crystal  system  method  molecular adsorption energy (negative if bound) [eV]
bare Ru(0001)  tricarbonyl(2,3-dimethylbutadiene)ruthenium adsorbed, 1.01 nm² cell  r2SCAN+rVV10  -4.14